{"compound": "elementary step cyclo[C(CHCH3)CHCHCHCHCH]* → cyclo[C(CHCH2)CHCHCHCHCH]* + H* on the Mo(110) surface", "method": "rev-vdW-DF2", "remark": "this method missed its lab check", "E_TS − E_IS, with the adsorbed reactant as initial state [eV]": 0.33}